DFT results

Task: estimate the DFT-r2SCAN result for Au2Ge2Mg2Sr in R-3m.
Answer: unscreened plasma energy of free electrons 4.77 eV, least unscreened plasma energy over polarisations 3.31 eV, lowest plasmon 12.89 eV, sunlight absorbed by an opaque piece 51 %, daylight through a 10 nm film 39 % and width of hyperbolic range 0.00 eV

Task: estimate the DFT-r2SCAN result for Rb2HfF6 (rubidium hexafluorohafnate) in P-3m1.
Answer: cohesive energy with spin-orbit coupling 5.12 eV/atom

Q: What does DFT-r2SCAN give for GaNb8 in Fmmm?
A: The mean Bader basin volume (Nb) is 17.7 Å³ and the mean Bader basin volume (Ga) is 17.7 Å³.

Task: estimate the DFT-r2SCAN result for FePtAl2 in P4/mmm.
Answer: nearest neighbours (Fe–Al) 2.62 Å and nearest neighbours (Pt–Al) 2.62 Å

Task: estimate the DFT-r2SCAN result for Mg4Rh in I4/m.
Answer: energy of formation -0.28 eV/atom

Q: What does DFT-r2SCAN give for Zn8TeSe7 in F-43m?
A: The mean electron mass is 0.13 m_e.

Q: What does DFT-r2SCAN give for ScYZn17 in R3m?
A: The states at the Fermi level per eV per atom of its element (Y 4d) is 0.66, the states at the Fermi level per eV per atom of its element (Sc 3d) is 0.82 and the states at the Fermi level per eV per atom of its element (Zn 3d) is 0.005.

Q: What does DFT-r2SCAN give for Ba2BiSn6 in P-3m1?
A: The reflectance (450 nm) is 59 %, the reflectance (550 nm) is 61 %, the reflectance (633 nm) is 65 % and the reflectance (650 nm) is 66 %.